compound; symmetry; case; method; film refractive index at 2000 nm; Im(ñ) of the film at 2000 nm
Rb₂TiV₂O₈; P4bm; gap: own, wavelength: 2000, pitch: 900, height: 1000; r²SCAN, with independent particles; 1.95; 0.00